Relaxed structures from a DFT study of interstitial H near the interface of amorphous Al2O3 on amorphous Si3N4

They can include metastable forms and reference structures, such as a clean host or a free molecule. Learned potentials proposed many of the starting structures, and made any amorphous part.

A periodic cell (Al52HN72O78Si54, charge -1), relaxed in r2SCAN:
257
Lattice="11 0 0 0 11 0 0 0 22.616" pbc="T T T"
Si 0.868 6.202 0.096
Si 5.831 1.119 0.219
N 6.635 2.644 0.242
O 0.099 4.752 0.23
N 4.484 4.698 0.346
N 10.718 1.913 0.401
O 0.054 7.535 0.534
N 0.136 10.236 0.46
Si 10.158 8.884 0.725
N 2.227 3.205 0.761
Si 6.007 4.144 0.801
Al 2.003 9.902 0.779
Al 8.784 2.347 0.964
O 8.599 0.536 1.108
Si 3.158 1.746 1.066
N 2.214 6.033 1.122
Si 3.084 4.577 1.317
N 6.874 9.101 1.327
N 1.969 0.615 1.374
Si 3.313 7.306 1.422
Si 0.297 0.663 1.516
N 8.772 6.016 1.678
N 6.057 0.546 1.8
N 2.492 8.668 2.032
Si 7.487 10.668 1.972
N 9.493 8.98 2.264
N 6.418 4.611 2.385
N 4.687 6.962 2.408
N 4.043 1.888 2.543
Si 5.858 8.317 2.506
Si 8.663 7.467 2.622
N 8.833 3.136 2.693
Si 8.146 4.719 2.671
Si 4.878 0.39 3.043
N 3.625 4.484 3.008
N 4.844 9.56 3.134
N 10.912 0.316 3.151
Si 5.077 5.423 3.189
N 7.094 7.47 3.342
Si 3.201 9.271 3.47
Si 9.69 10.121 3.586
N 8.073 10.755 3.628
Si 3.362 2.924 3.731
N 2.866 10.941 3.898
Si 1.336 0.822 4.046
N 1.681 2.492 3.979
N 9.502 7.204 4.044
N 0.372 4.921 4.129
Si 8.857 3.09 4.444
N 5.605 0.717 4.545
N 8.425 4.963 4.454
Si 10.155 5.811 4.692
Si 7.222 6.422 4.709
N 5.687 5.626 4.801
Si 7.208 0.421 4.966
Si 0.709 3.559 4.982
N 2.749 8.787 5.12
N 10.039 9.499 5.16
N 7.678 2.179 5.298
N 4.025 2.786 5.355
N 10.232 2.79 5.503
Si 9.338 7.965 5.585
Si 2.729 10.488 5.598
N 1.173 0.232 5.678
Si 4.898 1.387 5.903
N 7.635 7.458 5.992
N 10.259 6.674 6.215
N 7.199 10.297 6.337
Si 5.201 5.525 6.434
Si 10.882 10.415 6.354
N 1.497 3.718 6.519
Si 2.955 7.823 6.486
N 3.821 0.275 6.624
Si 3.168 3.438 6.701
N 4.639 7.24 6.718
Si 7.182 2.902 6.815
N 9.736 0.499 7.044
N 3.786 4.952 7.062
Si 7.18 8.65 7.084
N 6.049 1.64 7.192
Si 10.033 2.162 7.178
N 1.848 6.721 7.237
N 6.285 4.38 7.276
Si 8.359 10.681 7.538
Si 0.169 6.492 7.575
N 0.451 9.424 7.623
N 8.786 8.985 7.662
N 8.623 2.879 7.832
N 3.192 8.975 7.838
N 3.495 2.519 8.131
Si 0.871 3.915 8.144
Si 3.53 0.826 8.225
Si 4.559 7.99 8.249
Si 2.933 5.83 8.26
N 0.253 2.367 8.474
N 10.685 5.061 8.475
N 6.191 8.409 8.565
Si 10.161 8.851 8.613
Si 1.83 9.638 8.638
N 2.05 0.308 8.821
Si 6.265 1.11 8.832
N 7.611 0.035 9.044
N 10.69 7.362 8.965
Si 6.043 4.063 9.058
N 2.144 4.587 9.077
N 4.772 0.475 9.379
N 3.823 6.871 9.391
Si 8.296 3.248 9.497
N 6.707 2.545 9.587
Si 3.259 3.421 9.603
N 7.506 4.814 9.611
Si 1.182 1.52 9.681
N 4.665 4.295 10.023
Si 10.581 6.036 9.956
N 9.91 9.779 9.967
Si 6.195 8.429 10.306
N 1.611 9.131 10.271
Si 8.382 10.323 10.437
N 2.327 2.441 10.629
Al 3.075 8.093 10.713
N 9.357 3.083 10.833
N 4.699 9.094 10.83
Si 7.681 5.748 10.933
O 9.215 6.238 10.913
O 6.301 6.742 10.865
N 0.266 0.817 10.962
Si 0.297 10.028 10.953
Si 4.584 10.836 10.95
Al 4.609 5.771 11.102
O 0.728 5.916 11.056
N 7.471 9.052 11.215
Si 9.845 1.597 11.56
N 8.643 0.446 11.655
O 3.251 0.106 11.915
O 3.47 6.882 11.962
N 5.676 0.436 12.127
Al 2.664 1.755 12.302
O 10.954 9.571 12.414
Al 9.22 3.977 12.472
O 7.697 4.998 12.47
O 5.031 5.127 12.833
Al 0.94 5.815 12.762
Al 7.358 0.326 12.892
Al 7.299 8.48 13.006
O 3.982 2.779 13.068
O 9.834 2.307 13.176
O 10.582 4.702 13.249
O 2.009 4.461 13.317
Al 5.352 1.789 13.419
Al 4.757 10.274 13.427
Al 4.304 7.298 13.498
O 6.157 7.26 13.495
O 1.11 7.242 13.647
O 1.435 1.693 13.662
Al 9.93 9.748 13.726
O 8.873 8.301 13.816
O 7.084 1.817 13.896
Al 0.666 3.36 13.864
Al 3.689 4.439 13.94
Al 6.533 5.519 13.904
O 3.902 8.905 13.879
O 6.604 9.873 13.921
O 8.727 10.932 14.243
O 4.504 0.631 14.5
O 3.791 6.186 14.741
Al 8.793 1.717 14.845
O 0.289 9.907 14.861
Al 0.993 0.574 15.043
Al 0.894 8.23 14.983
O 7.919 6.021 15.086
O 6.07 4.378 15.276
Al 8.846 7.463 15.426
O 8.79 3.404 15.453
O 0.651 3.447 15.622
Al 7.446 10.29 15.592
O 10.485 1.26 15.722
O 3.464 3.728 15.662
O 10.548 7.501 15.957
O 2.332 0.182 16.093
O 2.221 8.323 16.116
Al 4.237 0.341 16.223
Al 3.085 6.768 16.237
Al 7.679 4.661 16.298
O 8.108 8.811 16.342
O 8.15 0.878 16.427
O 1.677 5.694 16.412
Al 5.035 3.545 16.532
O 6.013 10.71 16.507
Al 10.162 3.514 16.579
Al 1.999 3.976 16.63
O 4.899 1.827 16.904
O 9.859 5.166 17.031
Al 0.159 6.321 17.148
Al 2.338 9.719 17.212
Al 6.634 1.355 17.329
Al 9.906 0.838 17.375
O 6.884 3.176 17.407
O 4.021 6.813 17.633
O 3.95 10.183 17.587
O 7.342 5.601 17.845
O 9.61 2.521 17.968
O 4.667 4.244 18.125
O 9.552 10.234 18.073
O 1.48 3.456 18.244
Al 8.264 8.944 18.194
O 0.483 0.831 18.374
O 6.389 8.664 18.403
O 1.325 9.285 18.539
Al 5.414 10.157 18.571
O 0.98 6.468 18.703
Al 6.404 4.332 18.77
O 9.245 7.534 18.76
O 6.734 0.418 18.869
Al 3.652 6.26 19.197
Al 8.799 5.853 19.27
Al 10.994 10.291 19.265
Al 1.465 1.971 19.392
Al 9.268 3.21 19.545
O 10.257 4.665 19.545
Al 4.032 3.437 19.636
O 3.248 1.868 19.686
Al 6.278 7.504 19.681
O 7.887 4.365 19.845
Al 1.037 4.898 19.808
Al 1.31 7.843 19.791
O 2.906 4.814 19.93
O 3.089 7.759 20.023
O 5.195 6.147 20.11
H 7.519 6.738 20.062
O 8.06 9.395 20.127
O 4.471 10.229 20.117
O 5.695 3.4 20.227
Al 7.951 0.278 20.278
O 8.231 2.046 20.405
O 10.97 8.825 20.447
O 9.824 0.199 20.461
Al 9.351 8.143 20.606
O 1.435 0.588 20.724
O 0.876 3.191 20.846
Al 3.322 0.406 20.932
O 1.115 6.329 21.113
O 9.214 6.444 21.143
Al 7.242 3.321 21.224
Al 4.052 8.761 21.16
O 5.899 8.29 21.254
Al 10.958 0.499 21.697
O 6.768 0.079 21.777
Al 5.125 6.103 21.938
O 2.883 9.803 21.926
Al 7.131 9.284 22.124
O 8.772 3.741 22.341
O 6.775 5.306 22.314
O 8.913 8.776 22.284
N 4.185 1.222 22.402
Si 0.734 3.263 22.532
Al 8.694 5.498 22.52
O 4.044 7.471 22.53

A periodic cell (Al52HN72O78Si54, charge +1), relaxed in r2SCAN:
257
Lattice="11 0 0 0 11 0 0 0 22.616" pbc="T T T"
Si 0.887 6.198 0.123
Si 5.834 1.131 0.234
N 6.632 2.658 0.222
O 0.117 4.743 0.23
N 4.526 4.772 0.26
N 10.73 1.916 0.411
N 0.132 10.23 0.446
O 0.027 7.516 0.505
Si 10.158 8.883 0.732
N 2.274 3.218 0.782
Si 6.004 4.155 0.779
Al 2.005 9.896 0.757
Al 8.8 2.349 0.959
O 8.594 0.54 1.096
Si 3.175 1.743 1.071
N 2.261 6.056 1.088
N 1.978 0.611 1.324
Si 3.144 4.601 1.277
Si 3.372 7.32 1.379
N 6.889 9.128 1.391
Si 0.312 0.654 1.519
N 8.78 6.02 1.659
N 6.057 0.563 1.812
N 2.537 8.672 1.99
Si 7.494 10.707 2.013
N 6.432 4.637 2.345
N 9.503 8.98 2.266
N 4.72 6.973 2.381
N 4.049 1.884 2.54
Si 5.877 8.323 2.549
Si 8.683 7.464 2.632
N 8.839 3.143 2.675
Si 8.154 4.723 2.666
N 3.664 4.488 2.965
N 10.933 0.306 3.148
Si 4.872 0.387 3.063
Si 5.099 5.437 3.177
N 4.854 9.557 3.159
N 7.117 7.455 3.352
Si 3.206 9.264 3.465
Si 9.706 10.12 3.597
N 8.098 10.778 3.643
Si 3.371 2.935 3.719
N 2.875 10.938 3.887
N 1.692 2.493 3.971
N 9.541 7.201 4.037
Si 1.347 0.825 4.06
N 0.388 4.914 4.116
Si 8.867 3.09 4.437
N 8.432 4.964 4.441
N 5.615 0.724 4.548
Si 10.18 5.808 4.692
Si 7.231 6.409 4.722
N 5.692 5.624 4.791
Si 7.217 0.434 4.982
Si 0.717 3.556 4.98
N 2.742 8.777 5.107
N 10.047 9.492 5.164
N 7.683 2.189 5.289
N 4.028 2.795 5.346
N 10.241 2.782 5.491
Si 9.353 7.954 5.581
Si 2.739 10.477 5.596
N 1.183 0.222 5.68
Si 4.902 1.396 5.902
N 7.648 7.458 5.993
N 10.263 6.661 6.219
N 7.208 10.3 6.341
Si 5.195 5.52 6.425
Si 10.888 10.408 6.361
N 1.496 3.713 6.521
Si 2.944 7.813 6.479
N 3.828 0.275 6.617
Si 3.168 3.436 6.697
N 4.633 7.235 6.705
Si 7.187 2.909 6.806
N 9.743 0.497 7.042
N 3.782 4.951 7.061
Si 7.19 8.655 7.083
N 6.057 1.644 7.187
Si 10.041 2.159 7.173
N 1.841 6.719 7.249
N 6.286 4.383 7.26
Si 8.366 10.685 7.546
Si 0.162 6.486 7.589
N 0.448 9.412 7.629
N 8.785 8.99 7.682
N 8.631 2.883 7.819
N 3.189 8.972 7.828
N 3.498 2.515 8.125
Si 0.876 3.907 8.149
Si 3.531 0.822 8.216
Si 4.56 7.989 8.23
Si 2.929 5.824 8.26
N 0.256 2.36 8.479
N 10.691 5.051 8.487
N 6.184 8.418 8.56
Si 10.16 8.848 8.627
Si 1.829 9.635 8.633
N 2.054 0.304 8.821
Si 6.272 1.118 8.829
Si 6.046 4.068 9.04
N 10.665 7.351 8.982
N 7.622 0.049 9.053
N 2.149 4.579 9.085
N 4.775 0.475 9.372
N 3.825 6.876 9.391
Si 8.303 3.251 9.479
N 6.712 2.555 9.581
Si 3.27 3.412 9.6
N 7.515 4.823 9.581
Si 1.189 1.515 9.684
N 4.672 4.299 10.009
Si 10.588 6.019 9.966
N 9.921 9.781 9.984
Si 6.195 8.438 10.296
N 1.612 9.134 10.27
Si 8.391 10.329 10.44
N 2.348 2.424 10.633
Al 3.072 8.106 10.701
N 9.361 3.074 10.822
Si 7.666 5.745 10.908
O 6.296 6.749 10.856
N 4.704 9.101 10.861
Si 4.592 10.846 10.94
N 0.284 0.82 10.988
O 9.229 6.16 10.958
Si 0.308 10.028 10.964
Al 4.57 5.795 11.051
O 0.736 5.917 11.072
N 7.476 9.051 11.207
Si 9.851 1.6 11.567
N 8.663 0.432 11.681
O 3.269 0.081 11.965
O 3.439 6.899 11.957
N 5.68 0.444 12.117
Al 2.642 1.744 12.315
Al 9.227 4.027 12.412
O 7.652 4.977 12.447
O 0 9.559 12.438
O 4.961 5.14 12.798
Al 0.94 5.798 12.773
Al 7.349 0.303 12.886
Al 7.275 8.465 12.982
O 3.975 2.756 13.085
O 9.835 2.336 13.191
O 10.55 4.73 13.274
Al 5.354 1.767 13.421
O 1.972 4.429 13.353
Al 4.683 10.259 13.37
O 6.136 7.241 13.489
Al 4.279 7.279 13.49
O 1.422 1.695 13.709
O 1.162 7.183 13.722
Al 9.916 9.721 13.705
Al 6.47 5.484 13.81
O 8.855 8.265 13.807
O 7.086 1.785 13.918
Al 0.598 3.351 13.902
Al 3.667 4.391 13.922
O 6.594 9.854 13.904
O 3.903 8.879 13.956
O 8.727 10.9 14.254
O 4.502 0.597 14.495
Al 8.792 1.707 14.825
O 3.813 6.155 14.774
O 0.247 9.858 14.9
Al 0.976 0.529 15.035
Al 0.861 8.199 15.011
O 7.843 5.962 15.085
O 5.944 4.264 15.16
Al 8.797 7.412 15.394
O 8.737 3.415 15.488
Al 7.439 10.25 15.557
O 10.483 1.252 15.704
O 0.533 3.554 15.684
O 3.374 3.662 15.656
O 10.506 7.388 15.951
O 2.316 0.131 16.095
Al 4.23 0.252 16.196
Al 7.46 4.554 16.167
Al 3.071 6.755 16.215
O 2.167 8.269 16.199
O 8.067 8.75 16.346
O 8.14 0.852 16.422
Al 4.931 3.447 16.493
O 6.009 10.637 16.513
Al 10.052 3.565 16.647
O 1.736 5.665 16.571
Al 1.955 3.914 16.672
O 4.877 1.745 16.899
Al 0.157 6.28 17.165
Al 2.289 9.716 17.245
Al 9.902 0.8 17.345
Al 6.615 1.299 17.298
O 6.83 3.166 17.354
O 9.768 5.18 17.351
O 6.795 5.651 17.568
O 4.125 6.805 17.634
O 3.937 10.095 17.585
O 9.585 2.477 17.968
O 4.561 4.151 18.097
O 9.554 10.186 18.057
Al 5.816 6.937 18.178
Al 8.219 8.942 18.208
O 0.478 0.801 18.348
O 1.499 3.425 18.315
O 6.346 8.566 18.383
O 1.313 9.257 18.59
Al 5.406 10.112 18.563
Al 6.331 4.272 18.724
O 0.823 6.424 18.779
O 8.981 7.437 18.816
O 6.703 0.381 18.851
Al 3.622 6.212 19.267
Al 10.973 10.291 19.282
Al 1.469 1.905 19.408
Al 9.178 5.754 19.354
Al 9.218 3.139 19.532
O 7.913 4.456 19.6
O 3.264 1.782 19.682
Al 4.015 3.361 19.652
O 10.34 4.467 19.771
Al 1.24 7.811 19.832
Al 1.095 4.789 19.903
O 5.328 6.204 19.861
O 2.946 4.785 19.991
O 3.05 7.708 19.983
O 8.013 9.431 20.081
O 4.516 10.145 20.134
O 5.697 3.435 20.202
Al 7.898 0.293 20.284
O 8.109 2.08 20.361
H 6.436 8.24 20.423
O 10.865 8.786 20.412
O 9.784 0.254 20.453
Al 9.234 8.168 20.605
O 1.398 0.516 20.69
Al 3.323 0.353 20.946
O 1.033 3.129 20.912
O 1.115 6.312 21.128
O 9.069 6.444 21.077
Al 4.022 8.713 21.118
Al 7.229 3.402 21.227
O 6.061 8.17 21.322
Al 10.935 0.507 21.703
O 6.76 0.069 21.787
Al 5.278 6.165 21.803
O 2.846 9.754 21.873
O 6.834 5.245 22.202
Al 7.16 9.331 22.248
O 8.799 3.725 22.268
O 8.899 8.784 22.283
N 4.191 1.2 22.392
Al 8.735 5.475 22.525
O 4.123 7.48 22.463
Si 0.781 3.247 22.57

A periodic cell (Al52HN72O78Si54, charge +1), relaxed in r2SCAN:
257
Lattice="11 0 0 0 11 0 0 0 22.616" pbc="T T T"
Si 0.816 6.157 0.142
Al 5.232 6.321 0.094
Si 5.76 0.965 0.199
O 0.005 4.715 0.209
N 6.492 2.525 0.337
N 10.683 1.893 0.391
N 0.132 10.225 0.45
O 0.006 7.504 0.522
N 4.488 4.595 0.555
Si 10.135 8.872 0.714
N 2.163 3.213 0.843
Al 2.005 9.89 0.762
Si 3.116 1.768 1.016
Al 8.732 2.326 0.975
O 8.537 0.53 1.084
N 2.069 5.991 1.287
N 1.988 0.607 1.411
Si 5.51 3.467 1.377
Si 3.002 4.586 1.421
Si 3.16 7.291 1.439
N 6.932 9.078 1.379
Si 0.294 0.653 1.505
N 8.65 6.009 1.649
N 5.966 0.429 1.803
Si 7.473 10.65 1.985
N 4.792 6.908 2.11
N 2.456 8.68 2.082
N 9.504 8.973 2.263
N 4.201 2.15 2.399
N 6.351 4.473 2.48
Si 5.883 8.318 2.502
Si 8.62 7.476 2.604
N 8.817 3.122 2.678
Si 8.086 4.681 2.656
Si 4.847 0.32 3.096
N 10.936 0.317 3.14
N 3.575 4.603 3.126
Si 5.088 5.452 3.211
N 4.848 9.475 3.203
N 7.062 7.431 3.343
Si 3.197 9.273 3.499
Si 9.703 10.12 3.579
N 8.089 10.773 3.62
Si 3.385 3.015 3.763
N 2.993 0.017 3.853
N 1.728 2.513 3.945
Si 1.373 0.85 4.007
N 9.453 7.194 4.031
N 0.36 4.921 4.09
Si 8.873 3.094 4.435
N 8.416 4.949 4.438
N 5.623 0.747 4.531
Si 10.149 5.812 4.67
Si 7.251 6.427 4.725
N 5.671 5.707 4.801
Si 7.233 0.444 4.965
Si 0.723 3.58 4.966
N 2.732 8.84 5.123
N 10.066 9.496 5.141
N 7.694 2.191 5.287
N 4.057 2.813 5.354
N 10.259 2.79 5.476
N 1.215 0.229 5.615
Si 9.344 7.973 5.579
Si 2.782 10.533 5.606
Si 4.934 1.421 5.91
N 7.646 7.482 5.994
N 10.273 6.679 6.187
N 7.218 10.322 6.327
Si 10.912 10.425 6.326
Si 5.199 5.567 6.436
N 1.512 3.735 6.5
Si 2.943 7.859 6.491
N 3.858 0.312 6.628
Si 3.184 3.466 6.705
N 4.628 7.279 6.707
Si 7.204 2.931 6.803
N 9.766 0.515 7.008
N 3.789 4.984 7.057
Si 7.195 8.679 7.085
N 6.077 1.668 7.187
Si 10.056 2.177 7.164
N 6.292 4.406 7.242
N 1.847 6.748 7.227
Si 8.387 10.708 7.526
Si 0.167 6.508 7.564
N 0.468 9.449 7.609
N 8.806 9.011 7.654
N 8.647 2.901 7.809
N 3.195 9.016 7.825
N 3.515 2.546 8.126
Si 0.881 3.936 8.136
Si 3.551 0.856 8.235
Si 4.562 8.029 8.238
Si 2.933 5.859 8.254
N 0.27 2.385 8.462
N 10.693 5.079 8.464
N 6.193 8.446 8.552
Si 10.179 8.878 8.61
Si 1.837 9.675 8.633
N 2.063 0.342 8.812
Si 6.289 1.136 8.831
N 7.641 0.067 9.032
Si 6.058 4.091 9.033
N 10.691 7.381 8.954
N 2.153 4.608 9.069
N 4.793 0.502 9.38
N 3.821 6.909 9.38
Si 8.318 3.275 9.475
N 6.727 2.578 9.572
Si 3.274 3.445 9.602
N 7.53 4.846 9.556
Si 1.195 1.549 9.685
Si 10.589 6.053 9.95
N 4.68 4.331 9.993
N 9.931 9.804 9.967
Si 6.201 8.459 10.292
N 1.615 9.163 10.26
Si 8.399 10.347 10.43
N 2.346 2.464 10.632
Al 3.075 8.136 10.705
N 9.373 3.098 10.818
O 6.302 6.767 10.834
N 4.707 9.122 10.836
Si 7.68 5.77 10.884
O 9.222 6.239 10.913
N 0.284 0.847 10.975
Al 4.578 5.819 11.049
Si 0.312 10.057 10.959
Si 4.592 10.867 10.953
O 0.726 5.926 11.062
N 7.485 9.069 11.194
Si 9.852 1.618 11.565
N 8.657 0.458 11.662
O 3.252 0.118 11.923
O 3.439 6.919 11.944
N 5.681 0.452 12.133
Al 2.646 1.768 12.321
Al 9.229 4.014 12.432
O 7.666 4.982 12.404
O -0.001 9.599 12.432
O 4.965 5.167 12.777
Al 0.941 5.803 12.766
Al 7.361 0.321 12.888
Al 7.298 8.469 12.97
O 3.986 2.775 13.074
O 9.824 2.336 13.188
O 10.559 4.728 13.274
Al 5.355 1.782 13.444
O 1.983 4.444 13.356
Al 4.745 10.259 13.411
O 6.154 7.247 13.47
Al 4.293 7.276 13.479
O 1.424 1.708 13.724
O 1.146 7.202 13.7
Al 9.93 9.722 13.714
Al 6.49 5.483 13.779
O 8.879 8.263 13.782
O 7.095 1.788 13.93
Al 0.62 3.373 13.935
Al 3.686 4.403 13.934
O 3.924 8.882 13.932
O 6.613 9.854 13.891
O 8.74 10.908 14.25
O 4.478 0.612 14.493
O 3.799 6.161 14.754
Al 8.805 1.7 14.851
O 0.254 9.858 14.906
O 7.891 5.921 14.996
Al 0.863 8.194 15.015
Al 0.985 0.532 15.06
O 5.944 4.239 15.093
Al 8.811 7.384 15.362
O 8.766 3.397 15.514
Al 7.456 10.25 15.559
O 10.492 1.253 15.74
O 0.547 3.565 15.717
O 3.387 3.671 15.654
O 10.515 7.359 15.943
O 2.323 0.117 16.116
Al 7.459 4.529 16.121
Al 4.238 0.259 16.209
Al 3.083 6.758 16.213
O 2.172 8.271 16.189
O 8.099 8.737 16.306
O 8.153 0.844 16.445
O 6.015 10.69 16.442
Al 4.955 3.449 16.505
O 1.757 5.673 16.632
Al 10.066 3.533 16.704
Al 1.986 3.918 16.701
O 4.845 1.751 16.927
Al 0.163 6.274 17.18
Al 6.595 1.307 17.304
O 6.776 3.194 17.346
Al 2.322 9.695 17.263
Al 9.876 0.78 17.377
O 9.8 5.156 17.393
O 6.837 5.669 17.387
O 4.164 6.843 17.572
O 3.966 10.102 17.602
O 9.541 2.447 18.022
Al 5.889 6.978 18.01
O 4.506 4.164 18.076
O 9.533 10.151 18.084
Al 8.196 8.913 18.2
O 1.49 3.399 18.331
O 6.373 8.613 18.253
O 0.461 0.764 18.366
O 1.345 9.225 18.611
Al 5.404 10.071 18.63
Al 6.282 4.449 18.753
O 0.701 6.399 18.842
O 8.965 7.427 18.821
O 6.686 0.373 18.859
Al 9.259 5.725 19.319
Al 3.811 6.149 19.251
Al 10.973 10.238 19.28
Al 1.454 1.875 19.413
O 5.572 6.09 19.541
Al 9.1 3.132 19.573
Al 3.995 3.328 19.621
O 7.908 4.498 19.554
O 3.247 1.731 19.679
O 10.333 4.374 19.831
Al 1.107 4.762 19.908
Al 1.291 7.764 19.855
O 2.968 4.781 19.973
O 3.119 7.622 19.951
O 5.657 3.441 20.205
O 7.924 9.38 20.157
O 4.515 10.066 20.176
Al 7.849 0.266 20.314
O 9.732 0.227 20.447
O 10.873 8.753 20.42
O 8.024 2.081 20.488
Al 9.22 8.14 20.59
O 1.371 0.471 20.706
Al 3.295 0.259 20.917
O 1.074 3.1 20.94
H 6.682 5.927 21.066
O 9.145 6.413 21.069
O 1.155 6.267 21.177
Al 4.079 8.568 21.183
Al 7.033 3.374 21.367
Al 10.886 0.478 21.683
O 5.786 7.98 21.71
O 6.677 10.967 21.789
O 2.865 9.689 21.901
O 6.764 5.519 21.959
Al 7.056 9.152 22.133
O 8.877 8.729 22.288
N 4.117 1.153 22.378
O 8.584 3.745 22.378
Al 8.679 5.494 22.503
O 3.679 7.317 22.497
Si 0.715 3.238 22.558
